dihafnium sulfide (Hf2S) [P-3m1] by PBEsol -> electrical resistivity due to phonon scattering at 300 K along the least resistive direction 14.23 μΩ-cm, resistivity anisotropy ρ_max/ρ_min 2.20, ρph(77 K) from Ziman's resistivity formula 3.78 μΩ-cm, temperature coefficient of resistivity (TCR) due to electron-phonon scattering at 300 K 0.36 % per K, Drude scattering time τ at 300 K 18.0 fs, plasma frequency (PBEsol) 3.48 eV